Relaxed structures from a DFT study of an O vacancy near the interface of SiO2 on relaxed Si0.5Ge0.5(001)

They can include metastable forms and reference structures, such as a clean host or a free molecule. Learned potentials proposed many of the starting structures, and made any amorphous part.

A reaction's end (Ge47H6O71Si89), relaxed in r2SCAN:
213
Lattice="11.1006 0 0 0 11.1006 0 0.0499 0.6202 30.3851" pbc="T T T"
O 10.458 5.535 0.122
O 10.971 0.363 0.332
O 5.378 9.192 0.41
O 3.543 10.971 0.437
Ge 6.657 1.158 0.523
Ge 1.701 7.326 0.496
Si 4.711 4.79 0.707
Si 6.627 6.313 0.747
Si 0.976 1.48 0.795
Si 9.945 10.279 0.823
Si 9.527 4.453 0.899
Si 5.861 8.312 1.714
Si 2.726 0.329 1.819
Ge 5.643 2.932 1.915
Si 2.868 5.741 1.89
Ge 0.123 8.569 1.939
Si 8.245 0.163 2.056
Ge 10.983 3.039 2.103
Si 8.209 5.653 2.325
Ge 4.25 7.185 3.239
Ge 4.144 1.588 3.292
Si 1.468 4.378 3.311
Si 6.992 9.741 3.308
Si 1.553 9.901 3.305
Ge 9.749 7.173 3.358
Ge 9.614 1.572 3.463
Si 6.953 4.165 3.55
Ge 0.055 0.123 4.702
Si 2.801 2.987 4.711
Ge 0.05 5.713 4.726
Ge 5.529 5.674 4.743
Si 2.874 8.533 4.706
Ge 5.547 11.178 4.651
Si 8.386 8.519 4.773
Si 8.341 2.917 4.93
Ge 1.451 1.557 6.103
Si 4.131 4.327 6.146
Ge 1.481 7.121 6.1
Ge 7.014 7.068 6.117
Si 4.18 9.875 6.126
Si 9.747 9.878 6.138
Ge 6.95 1.452 6.161
Si 9.753 4.341 6.163
Ge 5.563 2.941 7.513
Ge 0.057 2.962 7.524
Si 2.784 5.686 7.521
Si 8.368 5.674 7.533
Ge 0.059 8.514 7.52
Ge 5.603 8.512 7.498
Si 2.809 11.232 7.503
Si 8.366 11.198 7.532
Ge 4.157 1.535 8.918
Ge 9.729 1.532 8.897
Si 1.448 4.32 8.919
Si 7.005 4.293 8.904
Ge 4.175 7.091 8.884
Ge 9.729 7.09 8.913
Si 1.466 9.872 8.918
Si 7.006 9.853 8.912
Si 8.375 2.932 10.287
Si 2.812 2.966 10.294
Ge 0.028 5.654 10.309
Ge 5.581 5.667 10.275
Si 2.829 8.492 10.294
Si 8.345 8.494 10.287
Ge 0.049 11.231 10.307
Ge 5.603 11.226 10.301
Si 9.706 9.851 11.647
Ge 7.029 1.544 11.712
Ge 1.471 1.569 11.704
Si 4.173 4.316 11.677
Si 9.712 4.284 11.692
Ge 1.479 7.048 11.687
Ge 6.985 7.08 11.684
Si 4.198 9.851 11.675
Si 8.33 5.64 13.046
Ge 11.099 8.461 12.987
Si 2.868 11.237 13.038
Ge 0.048 2.979 13.115
Ge 5.613 3.013 13.068
Si 2.827 5.623 13.117
Ge 5.567 8.479 13.103
Si 8.385 11.191 13.083
Si 1.421 9.852 14.273
Ge 4.275 1.546 14.442
Ge 9.743 6.982 14.4
Ge 9.73 1.537 14.47
Si 6.954 4.4 14.521
Ge 4.142 7.063 14.529
Si 7.048 9.791 14.463
Si 1.477 4.288 14.564
Si 2.654 8.497 15.742
Si 8.336 2.98 15.789
Si 8.411 8.381 15.807
Ge 0.099 11.18 15.766
Ge 5.723 11.201 15.841
Si 2.822 2.827 15.903
Ge 0.094 5.733 15.94
Ge 5.593 5.795 16.047
Ge 3.752 10.231 16.896
Si 2.001 0.813 16.992
Si 10.204 9.383 16.953
Si 0.856 7.743 17.091
Si 7.113 1.544 17.179
Si 4.171 4.235 17.272
Ge 9.743 4.265 17.273
Si 7.174 7.157 17.439
H 7.253 4.061 17.831
H 6.692 4.563 17.874
H 10.644 3.232 17.969
O 8.348 0.922 18.101
O 3.183 5.071 18.343
O 6.473 8.333 18.391
H 3.949 9.832 18.351
Si 5.433 2.595 18.459
O 9.809 9.843 18.492
O 1.774 0.721 18.65
O 1.055 7.645 18.743
O 4.262 1.514 18.854
Si 8.601 5.738 18.855
Si 8.918 10.989 19.205
O 0.756 5.196 19.509
O 9.748 6.723 19.506
Si 2.813 1.555 19.575
O 2.147 3.01 19.595
Si 2.248 4.596 19.588
Si 0.242 6.709 19.79
Si 6.588 9.054 19.834
O 6.086 3.05 19.884
O 7.605 10.301 19.863
O 7.902 4.967 20.139
O 9.851 0.655 20.305
O 5.13 9.582 20.337
Si 6.6 4.263 20.809
O 5.426 5.371 20.874
O 7.095 7.949 20.921
O 2.839 5.034 21.021
O 3.061 1.078 21.082
O 3.811 7.432 21.079
O 0.558 7.148 21.309
Si 4.072 5.909 21.549
Si 4.296 8.895 21.556
Si 10.373 11.375 21.798
O 3.023 9.75 22.017
O 9.795 9.885 22.019
O 0.867 11.317 22.082
O 6.878 3.59 22.249
Si 2.471 11.255 22.256
Si 6.799 7.924 22.514
O 5.373 8.673 22.769
O 9.754 1.292 22.875
Si 0.466 6.906 22.901
O 6.786 6.406 23.038
O 4.114 5.79 23.161
O 10.944 5.463 23.264
O 7.94 8.65 23.352
Si 9.469 9.102 23.382
O 1.9 7.072 23.615
O 10.561 7.957 23.575
O 3.025 0.646 23.693
Si 6.495 3.073 23.736
O 5.091 2.279 23.826
O 7.587 1.983 24.211
Si 9.198 1.977 24.222
O 9.694 3.485 24.22
Si 3.143 6.344 24.338
Si 10.044 5.003 24.526
Si 7.098 5.897 24.549
Si 4.011 1.447 24.703
O 6.502 4.395 24.691
O 8.699 5.875 24.718
O 9.536 10.046 24.651
O 2.69 5.092 25.235
O 3.896 7.418 25.277
O 3.107 2.521 25.492
O 9.716 1.285 25.593
O 6.462 6.959 25.601
O 4.704 11.579 25.821
O 10.874 5.119 25.9
Si 10.103 10.847 25.889
O 0.611 10.675 26.002
Si 3.14 3.932 26.254
Si 5.134 7.593 26.307
O 5.227 9.158 26.719
O 4.582 4.229 26.916
Si 4.49 10.563 27.083
O 9.446 10.245 27.241
O 2.894 10.336 27.255
Si 1.416 10.934 27.388
O 2.139 3.877 27.495
Si 10.61 5.063 27.485
O 1.34 1.408 27.677
O 4.908 6.733 27.663
O 9.109 5.581 27.821
O 10.796 3.545 28.065
Si 5.135 5.182 28.094
O 6.69 4.76 28.233
O 0.584 6.067 28.179
Si 1.166 2.881 28.282
O 5.005 11.143 28.526
Si 10.155 9.702 28.59
O 0.618 10.171 28.575
O 10.21 8.107 28.763
Si 7.969 5.422 28.953
Si 0.178 7.051 29.404
O 4.405 4.985 29.526
O 7.449 6.818 29.641
H 7.438 2.296 29.678
O 1.581 2.845 29.836
O 9.333 10.325 29.826
O 8.57 4.455 30.128
Si 5.057 11.264 30.167
H 2.782 8.946 30.363

A reaction's end (Ge47H6O71Si89), relaxed in r2SCAN:
213
Lattice="11.1006 0 0 0 11.1006 0 0.0499 0.6202 30.3851" pbc="T T T"
O 10.454 5.538 0.125
O 10.967 0.363 0.333
O 5.378 9.192 0.408
O 3.541 10.97 0.437
Ge 6.653 1.159 0.521
Ge 1.698 7.327 0.496
Si 4.708 4.794 0.707
Si 6.626 6.315 0.749
Si 0.973 1.48 0.799
Si 9.942 10.278 0.823
Si 9.526 4.454 0.901
Si 5.858 8.314 1.715
Si 2.724 0.33 1.819
Ge 5.64 2.933 1.914
Si 2.865 5.743 1.891
Ge 0.12 8.57 1.939
Si 8.241 0.164 2.055
Ge 10.981 3.04 2.106
Si 8.207 5.654 2.328
Ge 4.248 7.186 3.241
Ge 4.141 1.59 3.291
Si 1.466 4.38 3.312
Si 6.99 9.742 3.309
Si 1.55 9.902 3.305
Ge 9.746 7.175 3.359
Ge 9.611 1.572 3.464
Si 6.949 4.166 3.551
Ge 0.053 0.124 4.703
Si 2.8 2.988 4.712
Ge 0.048 5.715 4.727
Ge 5.527 5.675 4.746
Si 2.872 8.534 4.707
Ge 5.545 11.18 4.651
Si 8.384 8.52 4.773
Si 8.338 2.918 4.93
Ge 1.45 1.558 6.104
Si 4.129 4.327 6.148
Ge 1.479 7.122 6.101
Ge 7.014 7.069 6.119
Si 4.178 9.877 6.127
Si 9.745 9.879 6.139
Ge 6.947 1.453 6.162
Si 9.75 4.343 6.164
Ge 5.562 2.941 7.516
Ge 0.055 2.964 7.524
Si 2.782 5.687 7.521
Si 8.367 5.677 7.536
Ge 0.057 8.515 7.522
Ge 5.601 8.514 7.498
Si 2.808 11.234 7.505
Si 8.364 11.2 7.533
Ge 4.154 1.536 8.923
Ge 9.728 1.533 8.896
Si 1.445 4.323 8.919
Si 7.004 4.295 8.906
Ge 4.174 7.094 8.882
Ge 9.729 7.092 8.918
Si 1.466 9.874 8.919
Si 7.005 9.854 8.913
Si 8.376 2.934 10.287
Si 2.807 2.969 10.296
Ge 0.03 5.656 10.315
Ge 5.578 5.671 10.275
Si 2.829 8.493 10.293
Si 8.343 8.497 10.29
Ge 0.048 11.233 10.307
Ge 5.601 11.225 10.304
Si 9.705 9.855 11.648
Ge 7.029 1.546 11.709
Ge 1.466 1.572 11.707
Si 4.165 4.325 11.676
Si 9.712 4.284 11.695
Ge 1.484 7.052 11.692
Ge 6.982 7.083 11.684
Si 4.197 9.847 11.679
Si 8.328 5.643 13.044
Ge 11.1 8.465 12.987
Si 2.863 11.236 13.035
Ge 0.046 2.981 13.123
Ge 5.608 3.02 13.054
Si 2.83 5.633 13.132
Ge 5.564 8.476 13.111
Si 8.386 11.197 13.084
Si 1.417 9.855 14.278
Ge 4.275 1.551 14.425
Ge 9.744 6.982 14.396
Ge 9.721 1.545 14.479
Si 6.94 4.406 14.511
Si 7.049 9.793 14.461
Si 1.473 4.295 14.572
Ge 4.153 7.061 14.557
Si 8.307 2.991 15.781
Si 8.415 8.381 15.801
Si 2.652 8.504 15.751
Ge 0.093 11.186 15.773
Ge 5.726 11.216 15.826
Si 2.835 2.834 15.891
Ge 0.074 5.728 15.95
Ge 5.615 5.782 16.075
Ge 3.749 10.261 16.875
Si 2.001 0.834 16.981
Si 10.198 9.385 16.959
Si 0.848 7.741 17.093
Si 7.119 1.55 17.174
Si 4.194 4.224 17.271
Ge 9.684 4.262 17.27
Si 7.179 7.161 17.438
H 10.572 3.23 17.984
O 8.35 0.917 18.092
H 4.174 7.736 18.308
H 3.954 9.913 18.343
Si 5.459 2.608 18.436
O 3.162 4.979 18.361
H 3.803 7.097 18.361
O 6.512 8.37 18.377
O 9.792 9.835 18.5
O 1.787 0.727 18.639
O 1.051 7.627 18.743
O 4.259 1.563 18.839
Si 8.575 5.742 18.834
Si 8.913 10.993 19.208
O 0.738 5.173 19.507
O 9.739 6.713 19.475
Si 2.822 1.546 19.582
Si 2.221 4.557 19.618
O 2.107 2.975 19.693
O 6.137 3.057 19.842
Si 0.228 6.69 19.781
Si 6.593 9.065 19.834
O 7.598 10.322 19.886
O 7.877 4.988 20.119
O 9.855 0.658 20.301
O 5.121 9.563 20.333
Si 6.594 4.266 20.795
O 5.397 5.345 20.864
O 7.099 7.947 20.908
O 2.81 5.046 21.035
O 3.12 1.018 21.063
O 3.814 7.423 21.13
O 0.535 7.134 21.3
Si 4.061 5.892 21.567
Si 4.306 8.891 21.574
Si 10.389 11.38 21.79
O 3.027 9.731 22.048
O 9.831 9.884 22.017
O 0.887 11.342 22.059
O 6.87 3.587 22.232
Si 2.488 11.246 22.253
Si 6.815 7.923 22.503
O 5.402 8.691 22.773
O 9.765 1.288 22.874
Si 0.472 6.896 22.893
O 6.784 6.403 23.025
O 4.121 5.749 23.177
O 10.942 5.458 23.263
O 7.972 8.631 23.331
Si 9.495 9.099 23.377
O 1.914 7.05 23.593
O 10.591 7.96 23.583
O 3.028 0.653 23.69
Si 6.495 3.073 23.724
O 5.089 2.286 23.824
O 7.586 1.978 24.189
Si 9.197 1.974 24.215
O 9.688 3.484 24.218
Si 3.145 6.328 24.339
Si 10.041 5.001 24.525
Si 7.099 5.899 24.538
O 9.538 10.043 24.647
Si 4.012 1.451 24.703
O 6.511 4.393 24.681
O 8.7 5.88 24.708
O 2.679 5.092 25.25
O 3.896 7.412 25.268
O 3.106 2.519 25.495
O 9.704 1.283 25.59
O 6.462 6.961 25.588
O 4.707 11.58 25.818
O 10.867 5.114 25.901
Si 10.099 10.847 25.886
O 0.608 10.682 25.999
Si 3.137 3.929 26.261
Si 5.134 7.592 26.298
O 5.223 9.157 26.712
O 4.582 4.227 26.917
Si 4.488 10.563 27.078
O 9.444 10.243 27.238
O 2.891 10.338 27.249
Si 1.413 10.934 27.386
O 2.14 3.873 27.504
Si 10.606 5.06 27.486
O 1.337 1.407 27.682
O 4.913 6.732 27.655
O 9.105 5.578 27.822
O 10.792 3.542 28.065
Si 5.134 5.183 28.093
O 6.688 4.757 28.238
O 0.579 6.063 28.181
Si 1.163 2.88 28.287
O 5.002 11.141 28.523
Si 10.153 9.7 28.587
O 0.617 10.167 28.57
O 10.206 8.105 28.76
Si 7.966 5.421 28.956
Si 0.175 7.051 29.404
O 4.401 4.994 29.526
O 7.447 6.817 29.642
H 7.434 2.297 29.676
O 1.576 2.846 29.841
O 9.332 10.324 29.825
O 8.569 4.455 30.131
Si 5.054 11.263 30.165
H 2.777 8.949 30.363

A reaction's end (Ge47H6O71Si89), relaxed in r2SCAN:
213
Lattice="11.1006 0 0 0 11.1006 0 0.0499 0.6202 30.3851" pbc="T T T"
O 10.461 5.527 0.118
O 10.973 0.367 0.332
O 5.381 9.193 0.406
O 3.544 10.97 0.443
Ge 6.656 1.161 0.523
Ge 1.698 7.324 0.489
Si 4.709 4.79 0.711
Si 6.628 6.313 0.747
Si 0.978 1.48 0.808
Si 9.945 10.283 0.819
Si 9.53 4.451 0.902
Si 5.862 8.314 1.711
Si 2.728 0.329 1.826
Ge 5.645 2.934 1.918
Si 2.867 5.745 1.889
Ge 0.123 8.571 1.933
Si 8.246 0.167 2.054
Ge 10.983 3.041 2.111
Si 8.212 5.656 2.325
Ge 4.252 7.188 3.237
Ge 4.146 1.591 3.294
Si 1.471 4.382 3.311
Si 6.994 9.743 3.305
Si 1.553 9.899 3.304
Ge 9.751 7.177 3.356
Ge 9.613 1.573 3.466
Si 6.955 4.169 3.551
Ge 5.551 11.181 4.65
Ge 0.057 0.126 4.701
Si 2.805 2.991 4.711
Ge 0.053 5.717 4.724
Ge 5.532 5.678 4.742
Si 2.877 8.534 4.705
Si 8.388 8.524 4.77
Si 8.343 2.921 4.931
Ge 1.455 1.561 6.101
Si 4.135 4.331 6.145
Ge 1.485 7.123 6.098
Ge 7.018 7.074 6.115
Si 4.183 9.878 6.124
Si 9.75 9.882 6.135
Ge 6.953 1.456 6.161
Si 9.758 4.346 6.161
Ge 5.567 2.946 7.513
Ge 0.062 2.967 7.522
Si 2.789 5.69 7.52
Si 8.375 5.683 7.53
Ge 0.063 8.519 7.515
Ge 5.607 8.517 7.498
Si 2.814 11.237 7.501
Si 8.37 11.204 7.531
Ge 4.161 1.539 8.917
Ge 9.734 1.537 8.895
Si 1.453 4.325 8.917
Si 7.012 4.302 8.896
Ge 4.178 7.098 8.882
Ge 9.736 7.1 8.912
Si 1.47 9.876 8.912
Si 7.013 9.858 8.911
Si 8.382 2.945 10.28
Si 2.816 2.97 10.293
Ge 0.037 5.665 10.306
Ge 5.591 5.677 10.268
Si 2.83 8.499 10.292
Si 8.354 8.504 10.288
Ge 0.054 11.233 10.303
Ge 5.608 11.23 10.299
Ge 1.475 1.569 11.7
Ge 7.034 1.556 11.7
Si 4.183 4.327 11.665
Si 9.718 4.299 11.683
Ge 1.483 7.058 11.694
Ge 6.992 7.091 11.68
Si 4.201 9.854 11.672
Si 9.714 9.859 11.652
Si 8.337 5.654 13.042
Ge 11.099 8.464 13.004
Si 2.873 11.238 13.037
Ge 0.053 2.99 13.098
Ge 5.616 3.022 13.054
Si 2.85 5.638 13.112
Ge 5.572 8.486 13.1
Si 8.392 11.213 13.074
Si 1.436 9.85 14.282
Ge 4.28 1.559 14.432
Ge 9.732 6.989 14.421
Si 7.042 9.822 14.445
Ge 9.724 1.573 14.459
Si 1.506 4.28 14.535
Si 6.955 4.407 14.504
Ge 4.172 7.059 14.543
Ge 0.112 11.229 15.734
Si 8.321 3.007 15.787
Si 8.372 8.416 15.808
Si 2.689 8.498 15.755
Ge 5.729 11.232 15.835
Si 2.843 2.841 15.899
Ge 0.129 5.706 15.916
Ge 5.623 5.769 16.059
Si 10.225 9.441 16.894
Ge 3.765 10.252 16.892
Si 2.01 0.83 16.974
Si 0.864 7.768 17.071
Si 7.122 1.574 17.184
Si 4.198 4.246 17.279
Ge 9.718 4.26 17.28
H 9.925 6.766 17.36
Si 7.126 7.153 17.465
H 9.443 7.314 17.562
H 10.579 3.205 17.993
O 8.351 0.926 18.091
O 3.213 5.083 18.354
O 6.388 8.31 18.41
H 3.955 9.864 18.352
Si 5.428 2.592 18.451
O 9.815 9.846 18.451
O 1.762 0.736 18.629
O 0.914 7.633 18.733
O 4.253 1.494 18.79
Si 8.555 5.7 18.904
Si 8.915 10.975 19.18
O 0.768 5.178 19.484
Si 2.824 1.545 19.552
O 2.188 3.012 19.597
Si 2.265 4.598 19.586
O 9.69 6.576 19.732
Si 0.204 6.662 19.826
Si 6.555 9.05 19.838
O 7.601 10.273 19.824
O 5.99 3.011 19.918
O 7.825 4.855 20.099
O 9.837 0.636 20.292
O 5.116 9.606 20.365
Si 6.532 4.22 20.824
O 5.403 5.367 20.897
O 7.066 7.949 20.927
O 2.821 5.045 21.03
O 3.083 1.047 21.052
O 3.806 7.441 21.09
O 0.612 7.116 21.321
Si 4.052 5.917 21.564
Si 4.282 8.904 21.577
Si 10.364 11.367 21.784
O 3.001 9.748 22.039
O 9.826 9.862 22.006
O 0.861 11.356 22.063
Si 2.464 11.264 22.244
O 6.839 3.567 22.264
Si 6.787 7.933 22.524
O 5.36 8.678 22.789
O 9.71 1.262 22.862
Si 0.473 6.882 22.909
O 6.786 6.416 23.052
O 4.097 5.797 23.175
O 10.968 5.432 23.276
O 7.931 8.68 23.342
Si 9.473 9.088 23.369
O 10.528 7.911 23.554
O 3.008 0.668 23.681
O 1.888 7.081 23.656
Si 6.477 3.07 23.761
O 5.068 2.292 23.857
O 7.566 1.974 24.227
Si 9.177 1.959 24.212
O 9.677 3.467 24.191
Si 3.136 6.348 24.361
Si 10.044 4.976 24.522
Si 7.105 5.899 24.558
O 9.579 10.024 24.641
Si 3.985 1.447 24.715
O 6.503 4.399 24.704
O 8.708 5.863 24.714
O 2.687 5.091 25.253
O 3.903 7.415 25.296
O 3.08 2.512 25.514
O 9.707 1.271 25.58
O 6.476 6.962 25.614
O 4.678 11.565 25.82
O 10.863 5.066 25.904
Si 10.113 10.839 25.883
O 0.621 10.692 26.013
Si 3.13 3.928 26.27
Si 5.144 7.59 26.321
O 5.231 9.155 26.736
O 4.577 4.217 26.925
Si 4.484 10.557 27.092
O 9.448 10.235 27.232
O 2.891 10.322 27.278
Si 1.418 10.932 27.406
O 2.134 3.881 27.514
Si 10.603 5.044 27.49
O 1.353 1.404 27.71
O 4.918 6.723 27.672
O 9.102 5.564 27.822
O 10.795 3.535 28.092
Si 5.134 5.17 28.102
O 6.686 4.741 28.245
O 0.571 6.067 28.167
Si 1.17 2.88 28.306
O 5.005 11.152 28.527
Si 10.148 9.697 28.588
O 0.611 10.162 28.581
O 10.196 8.103 28.767
Si 7.965 5.41 28.958
Si 0.172 7.047 29.398
O 4.4 4.98 29.533
O 7.447 6.81 29.64
H 7.433 2.298 29.675
O 9.328 10.332 29.822
O 1.591 2.854 29.858
O 8.569 4.449 30.136
Si 5.056 11.267 30.169
H 2.778 8.945 30.354

A reaction's end (Ge47H6O71Si89), relaxed in r2SCAN:
213
Lattice="11.1006 0 0 0 11.1006 0 0.0499 0.6202 30.3851" pbc="T T T"
O 10.418 5.534 0.109
O 10.933 0.379 0.323
O 5.344 9.189 0.431
O 3.515 10.975 0.445
Ge 6.628 1.167 0.529
Ge 1.66 7.326 0.461
Si 4.676 4.768 0.703
Si 6.593 6.297 0.721
Si 0.945 1.483 0.811
Si 9.913 10.29 0.817
Si 9.501 4.451 0.899
Si 5.843 8.299 1.716
Si 2.697 0.335 1.826
Ge 5.623 2.939 1.928
Si 2.836 5.751 1.865
Ge 0.1 8.58 1.918
Si 8.222 0.18 2.054
Ge 10.959 3.052 2.109
Si 8.181 5.665 2.308
Ge 4.221 7.189 3.224
Ge 4.116 1.602 3.291
Si 1.445 4.4 3.299
Ge 9.721 7.193 3.336
Si 6.971 9.753 3.297
Si 1.527 9.908 3.296
Ge 9.586 1.59 3.463
Si 6.931 4.186 3.548
Ge 5.528 0.097 4.638
Ge 0.037 0.146 4.689
Si 2.783 3.017 4.699
Ge 0.028 5.742 4.707
Ge 5.508 5.698 4.732
Si 2.856 8.55 4.693
Si 8.371 8.548 4.755
Si 8.323 2.945 4.926
Ge 6.926 1.482 6.148
Ge 1.431 1.591 6.084
Si 4.11 4.358 6.134
Si 9.734 4.378 6.149
Ge 1.456 7.15 6.085
Ge 6.993 7.108 6.092
Si 4.16 9.904 6.11
Si 9.727 9.91 6.122
Si 2.795 0.173 7.479
Ge 0.046 3.004 7.504
Ge 5.547 2.981 7.498
Si 2.767 5.724 7.504
Si 8.351 5.729 7.505
Ge 0.041 8.555 7.502
Ge 5.59 8.552 7.479
Si 8.351 11.238 7.515
Ge 4.136 1.58 8.9
Ge 9.714 1.582 8.872
Si 1.434 4.363 8.904
Si 6.985 4.361 8.867
Ge 4.156 7.14 8.859
Ge 9.71 7.139 8.896
Si 1.449 9.922 8.888
Si 6.991 9.897 8.893
Si 8.373 3.022 10.234
Si 2.798 3.014 10.283
Ge 0.021 5.711 10.286
Ge 5.557 5.721 10.252
Si 2.812 8.549 10.26
Si 8.332 8.549 10.272
Ge 0.043 11.288 10.279
Ge 5.592 11.281 10.274
Ge 7.015 1.655 11.63
Si 4.174 9.91 11.639
Si 9.701 9.918 11.619
Ge 1.454 1.624 11.695
Si 9.711 4.347 11.669
Si 4.146 4.381 11.665
Ge 1.469 7.112 11.66
Ge 6.963 7.134 11.657
Ge 5.606 3.081 13.029
Si 8.322 5.704 13.013
Ge 11.097 8.521 12.966
Si 2.858 11.292 13.022
Si 8.395 11.348 12.977
Ge 0.049 3.054 13.109
Si 2.797 5.693 13.112
Ge 5.536 8.541 13.06
Si 1.419 9.903 14.265
Si 7.01 9.991 14.273
Ge 4.258 1.632 14.409
Ge 9.71 7.062 14.373
Ge 9.726 1.626 14.462
Si 6.959 4.451 14.483
Ge 4.125 7.12 14.517
Si 1.445 4.371 14.592
Si 8.403 8.677 15.568
Ge 0.126 11.277 15.746
Si 8.311 3.044 15.802
Si 2.622 8.532 15.755
Ge 5.716 11.283 15.772
Si 2.855 2.925 15.905
Ge 5.621 5.847 15.985
Ge 11.088 5.771 15.985
Ge 3.775 10.277 16.848
Si 10.196 9.475 16.878
Si 2.049 0.886 16.967
Si 7.2 7.391 17.046
Si 0.78 7.781 17.088
Si 7.12 1.569 17.153
Si 4.26 4.309 17.282
H 8.402 6.555 17.336
Ge 9.703 4.224 17.376
H 10.697 3.153 17.866
O 8.325 0.929 18.104
H 4.028 9.916 18.306
Si 5.512 2.653 18.442
O 3.265 5.126 18.357
O 6.673 8.238 18.364
O 9.789 9.856 18.431
O 1.85 0.745 18.624
O 0.903 7.693 18.748
O 4.335 1.601 18.895
H 7.318 5.853 18.918
Si 8.916 10.985 19.189
Si 8.66 5.362 19.287
O 0.851 5.229 19.529
Si 2.864 1.588 19.568
O 2.177 3.034 19.552
Si 2.335 4.615 19.591
O 9.72 6.555 19.666
O 6.304 3.083 19.792
Si 0.229 6.693 19.831
Si 6.69 8.956 19.81
O 7.641 10.255 19.869
O 9.867 0.62 20.295
O 5.198 9.448 20.254
O 8.246 4.581 20.678
O 7.183 7.891 20.947
Si 6.717 4.094 20.971
O 2.981 4.96 21.023
O 5.595 5.27 20.964
O 3.072 1.087 21.075
O 3.935 7.34 21.125
O 0.597 7.149 21.335
Si 4.378 8.841 21.522
Si 4.213 5.817 21.587
Si 10.389 11.333 21.787
O 3.096 9.721 21.928
O 9.819 9.842 22.023
O 0.89 11.262 22.053
Si 2.5 11.207 22.215
O 6.717 3.297 22.352
Si 6.861 7.894 22.537
O 5.454 8.694 22.75
O 9.754 1.245 22.867
Si 0.513 6.886 22.925
O 6.788 6.384 23.095
O 4.183 5.687 23.199
O 10.961 5.454 23.281
O 8.013 8.583 23.393
Si 9.529 9.079 23.407
O 1.964 6.995 23.609
O 10.654 7.967 23.622
O 3.026 0.566 23.676
Si 6.486 2.949 23.899
O 5.079 2.195 24.049
O 9.646 3.47 24.137
Si 9.228 1.938 24.225
Si 3.189 6.256 24.346
O 7.617 1.887 24.35
Si 10.044 4.961 24.517
Si 7.12 5.857 24.596
O 6.556 4.34 24.746
O 8.724 5.863 24.738
O 9.588 10.055 24.655
Si 3.934 1.334 24.78
O 2.72 5.003 25.237
O 3.926 7.344 25.281
O 2.994 2.401 25.542
O 9.849 1.296 25.578
O 6.484 6.898 25.669
O 10.859 4.998 25.904
Si 10.157 10.844 25.902
O 4.595 11.435 25.878
O 0.653 10.621 26.07
Si 3.104 3.832 26.27
Si 5.13 7.504 26.351
O 5.199 9.056 26.818
O 4.555 4.074 26.944
O 9.441 10.273 27.242
Si 4.451 10.457 27.169
O 2.867 10.222 27.416
O 2.093 3.849 27.503
Si 10.577 4.998 27.488
Si 1.41 10.878 27.484
O 4.857 6.602 27.667
O 1.354 1.358 27.759
O 9.069 5.511 27.806
O 10.768 3.494 28.104
Si 5.1 5.057 28.106
O 6.663 4.668 28.25
O 0.526 6.043 28.161
Si 1.148 2.847 28.318
Si 10.099 9.692 28.601
O 0.565 10.143 28.649
O 5.008 11.115 28.557
O 10.143 8.091 28.738
Si 7.934 5.367 28.948
Si 0.125 7.041 29.377
O 4.375 4.887 29.544
O 7.406 6.773 29.61
H 7.392 2.293 29.67
O 9.275 10.316 29.837
O 1.573 2.859 29.869
O 8.547 4.429 30.139
Si 5.035 11.263 30.194
H 2.744 8.941 30.323
